{"formula": "amorphous In-Ga-Zn-O (In:Ga:Zn = 2:1:3)", "case": "Zn atom (bonded to 4 O; 3.74 Å from the defect) at interstitial H (charge -1; as H on metal; nearest metals Zn at 1.7 Å, Ga at 1.8 Å, In at 2.6 Å, Ga at 3.0 Å and Zn at 3.0 Å)", "xc": "HSE06 on r²SCAN geometries", "remark": "such values missed their lab check; a learned potential made the glass; usually not the lowest form at this charge", "⁶⁷Zn C_Q [MHz]": 21.7}
{"formula": "amorphous InZnO_x (In/Zn = 1/5)", "case": "Zn atom (bonded to 4 O; 3.61 Å from the defect) at interstitial H (charge -1; as a hydroxyl; nearest metals Zn at 2.5 Å, Zn at 2.6 Å, Zn at 2.6 Å, Zn at 2.7 Å and In at 2.7 Å)", "xc": "HSE06 on r²SCAN geometries", "remark": "such values missed their lab check; a learned potential made the glass; it may ionize in a larger cell; metals trap two of the electrons, and in HSE06 such forms are almost never as stable as charge +1; includes a lasting rearrangement of the glass", "⁶⁷Zn C_Q [MHz]": 17.4}
{"formula": "amorphous In-Ga-Zn-O (In:Ga:Zn = 2:1:2)", "case": "Zn atom (bonded to 4 O at 1.87 to 2.00 Å), defect-free, melt-quenched sample 7", "xc": "LAK on r²SCAN geometries", "remark": "such values missed their lab check; a learned potential made the glass; the sign means little, as η is near 1", "⁶⁷Zn C_Q [MHz]": 19.2}
{"formula": "amorphous In-Ga-Zn oxide (In:Ga:Zn = 1:3:6)", "case": "Zn atom (bonded to 4 O at 1.93 to 2.19 Å), defect-free, quenched sample 5", "xc": "LAK on r²SCAN geometries", "remark": "such values missed their lab check; a learned potential made the glass", "⁶⁷Zn C_Q [MHz]": 25.3}
{"formula": "amorphous In-Zn oxide (In:Zn = 1:3)", "case": "Zn atom (bonded to 4 O at 1.87 to 2.07 Å), defect-free, quenched sample 7", "xc": "r²SCAN with semicore states", "remark": "such values missed their lab check; a learned potential made the glass", "⁶⁷Zn C_Q [MHz]": -23.3}
{"formula": "amorphous GaZnO_x (Ga/Zn = 2/1)", "case": "Zn atom (bonded to 4 O; 3.36 Å from the defect) at an O vacancy (charge 0; the missing O was bonded to 3 Ga; nearest metals Ga at 1.5 Å, Ga at 1.9 Å, Ga at 2.2 Å, Ga at 3.1 Å and Zn at 3.4 Å)", "xc": "LAK on r²SCAN geometries", "remark": "such values missed their lab check; a learned potential made the glass; includes a lasting rearrangement of the glass", "⁶⁷Zn C_Q [MHz]": 22.0}
{"formula": "amorphous In-Ga-Zn-O (In:Ga:Zn = 5:1:6)", "case": "Zn atom (bonded to 5 O; to 4 O without the defect; 2.42 Å from the defect) at interstitial H (charge -1; as a hydroxyl; nearest metals Zn at 2.4 Å, Zn at 2.4 Å, Zn at 2.4 Å, Ga at 2.6 Å and In at 2.7 Å)", "xc": "LAK on r²SCAN geometries", "remark": "such values missed their lab check; a learned potential made the glass; it may ionize in a larger cell; metals trap two of the electrons, and in HSE06 such forms are almost never as stable as charge +1; includes a lasting rearrangement of the glass", "⁶⁷Zn C_Q [MHz]": 13.4}
{"formula": "amorphous GaZnO_x (Ga/Zn = 1/5)", "case": "Zn atom (bonded to 4 O; 3.32 Å from the defect) at interstitial H (charge -1; as H on metal; nearest metals Zn at 1.7 Å, Zn at 1.7 Å, Ga at 2.9 Å, Zn at 3.2 Å and Zn at 3.2 Å)", "xc": "r2SCAN", "remark": "such values missed their lab check; a learned potential made the glass; usually not the lowest form at this charge", "⁶⁷Zn C_Q [MHz]": 18.9, "EFG asymmetry parameter η": 0.82}
{"formula": "amorphous In-Zn oxide (In:Zn = 1:2)", "case": "Zn atom (bonded to 5 O; 3.29 Å from the defect) at interstitial H (charge -1; as H on metal; nearest metals In at 1.9 Å, In at 2.0 Å, Zn at 2.8 Å, In at 2.9 Å and Zn at 3.1 Å)", "xc": "LAK on r²SCAN geometries", "remark": "such values missed their lab check; a learned potential made the glass; usually not the lowest form at this charge", "⁶⁷Zn C_Q [MHz]": -34.8}
{"formula": "amorphous In-Ga-Zn oxide (In:Ga:Zn = 1:1:4)", "case": "Zn atom (bonded to 4 O; 3.26 Å from the defect) at an O vacancy holding one H (charge +1; as H on metal; the missing O was bonded to 2 In and 2 Zn; nearest metals In at 1.9 Å, Zn at 2.0 Å, Zn at 2.2 Å, In at 3.0 Å and Ga at 3.0 Å)", "xc": "HSE06 on r²SCAN geometries", "remark": "such values missed their lab check; a learned potential made the glass", "⁶⁷Zn C_Q [MHz]": 39.0}
{"formula": "amorphous Ga-Zn oxide (Ga:Zn = 5:1)", "case": "Zn atom (bonded to 4 O at 1.92 to 2.04 Å), defect-free, quenched sample 7", "xc": "r²SCAN with semicore states", "remark": "such values missed their lab check; a learned potential made the glass", "⁶⁷Zn C_Q [MHz]": -18.7}
{"formula": "amorphous GaZnO_x (Ga/Zn = 1/2)", "case": "Zn atom (bonded to 4 O at 1.92 to 1.98 Å) (the higher in coupling of 2 such), defect-free, melt-quenched sample 6", "xc": "LAK on r²SCAN geometries", "remark": "such values missed their lab check; a learned potential made the glass", "⁶⁷Zn C_Q [MHz]": 18.5}
{"formula": "amorphous In-Ga-Zn-O (In:Ga:Zn = 1:4:1)", "case": "Zn atom (bonded to 4 O and 1 H; to 5 O without the defect; 1.84 Å from the defect) at interstitial H (charge -1; as H on metal; nearest metals Ga at 1.7 Å, Zn at 1.8 Å, Ga at 2.8 Å, Ga at 3.0 Å and Ga at 3.1 Å)", "xc": "HSE06 on r²SCAN geometries", "remark": "such values missed their lab check; a learned potential made the glass; usually not the lowest form at this charge", "⁶⁷Zn C_Q [MHz]": -27.5}
{"formula": "amorphous GaZnO_x (Ga/Zn = 1/1)", "case": "Zn atom (bonded to 4 O; 3.79 Å from the defect) at interstitial H (charge +1; as a hydroxyl; nearest metals Zn at 2.2 Å, Ga at 2.3 Å, Zn at 2.4 Å, Zn at 2.6 Å and Ga at 2.6 Å)", "xc": "LAK on r²SCAN geometries", "remark": "such values missed their lab check; a learned potential made the glass", "⁶⁷Zn C_Q [MHz]": 13.7}
{"formula": "amorphous In-Ga-Zn-O (In:Ga:Zn = 1:3:2)", "case": "Zn atom (bonded to 3 O; 3.17 Å from the defect) at an O vacancy with one H 2.2 Å away (charge -1; as H on metal; the missing O was bonded to 3 Ga; the metals nearest to the vacant site are Ga at 1.6 Å, Ga at 1.6 Å, Ga at 2.5 Å, Ga at 3.2 Å and Ga at 3.3 Å)", "xc": "HSE06 on r²SCAN geometries", "remark": "such values missed their lab check; a learned potential made the glass; metals trap two of the electrons, and in HSE06 such forms are almost never as stable as charge +1", "⁶⁷Zn C_Q [MHz]": 50.5}
{"formula": "a-InGaZnO4 at a low density of 5.24 g/cm³", "case": "Zn atom (bonded to 4 O; 2.16 Å from the defect) at an O vacancy with one H 4.2 Å away (charge -1; as H on metal; the missing O was bonded to 2 In and 1 Zn; the metals nearest to the vacant site are In at 1.6 Å, In at 1.8 Å, Zn at 2.2 Å, Zn at 2.6 Å and In at 3.4 Å)", "xc": "HSE06 on r²SCAN geometries", "remark": "such values missed their lab check; a learned potential made the glass; metals trap two of the electrons, and in HSE06 such forms are almost never as stable as charge +1; the sign means little, as η is near 1", "⁶⁷Zn C_Q [MHz]": -20.6}
{"formula": "amorphous In-Zn oxide (In:Zn = 2:1)", "case": "Zn atom (bonded to 5 O at 2.02 to 2.37 Å), defect-free, quenched sample 7", "xc": "LAK on r²SCAN geometries", "remark": "such values missed their lab check; a learned potential made the glass", "⁶⁷Zn C_Q [MHz]": 14.4}